Calculated properties

Calculations on Ti3Nb3Sb2 (space group R32) with r2SCAN meta-GGA yield a C_abs/V of a small sphere in water (400–700 nm) of 13 μm²/μm³ and a C_abs/V of a small sphere in water (700–1350 nm) of 4.4 μm²/μm³.
With r2SCAN meta-GGA, we obtain for intermetallic In2Sn (space group R-3m, no. 166) a C_abs/V of a small sphere in water (400–700 nm) of 4.6 μm²/μm³ and a C_abs/V of a small sphere in water (700–1350 nm) of 1.7 μm²/μm³.